Q: What does GGA-PBE give for monoclinic Sr$_2$LaTaAs$_4$ (C2/m)?
A: The E$_f$ is -0.97 eV per atom.

Q: What does rev-vdW-DF2 give for a sheet of Sb4Se3Te3 (Cm) (2 layers) (remark: doubtful)?
A: The electron affinity (EA) is 4.96 eV.

Task: estimate the GGA-PBE result for a neutral B interstitial in hcp Ag (P63/mmc) (under -0.75% of biaxial strain in the (0001) plane, 36-atom cell).
Answer: greatest distance moved by any host atom 0.112 Å

Task: estimate the r²SCAN result for the V$_{Ti}^{0}$ defect in rutile titanium(IV) oxide (P4$_2$/mnm) (under -1% of biaxial strain in the (001) plane, 48-atom cell) (remark: doubtful: the moment doesn't fit the electron count, so bands are partly filled on this k-mesh).
Answer: net spin magnetic moment per cell 2.886 μB and maximum site-projected spin moment 0.845 μB

Q: What does GGA-PBEsol give for monoclinic HfTa$_4$NbC$_6$ (P2/m)?
A: The mean density of states in a window of roughly ±0.4 eV centred on E$_F$ is 0.302 states/eV per atom.

Task: estimate the PBE0@PBE result for the tetragonal SnSi$_2$Ge$_3$(100) surface (I$\bar{4}$m2) (6.1 Å film, hydrogen-capped).
Answer: computed minimum direct band gap 2.380 eV

Task: estimate the PET-OMAD-S (machine-learned potential) result for the V$_{Pt}^{0}$ defect in a sheet of platinum(IV) selenide (36-atom cell, Se-rich).
Answer: E$_{form}$ 2.26 eV

Task: estimate the MACE-MPA-0 (machine-learned potential) result for monoclinic Cs$_2$Y$_2$Hg$_2$Se$_3$S$_3$ (Cm).
Answer: bulk modulus B$_0$ 24 GPa

Q: What does PET-OMAD-S (machine-learned potential) give for the trigonal ScInN$_2$(11$\bar{2}$0) surface (P3m1) (7.1 Å film)?
A: The E$_{surf}$ is 1.51 J m-2.

Task: estimate the GGA-PBE result for the Ge$_{Al}$ defect in cubic aluminium nitride (F$\bar{4}$3m) (1 in 27).
Answer: a 4.407 Å, average of the 4 shortest interatomic distances from the doping site 1.904 Å and relative variation of the volume per atom 0.233 %

Q: What does AM05 give for monoclinic Sc$_2$TaNbO$_8$ (P2) (remark: doubtful: it includes the strain energy of another functional's geometry)?
A: The E$_f$ is -3.11 eV per atom.

Q: What does DFT-LDA give for Ge7C (P-43m)?
A: The E$_f$ is 0.31 eV per atom.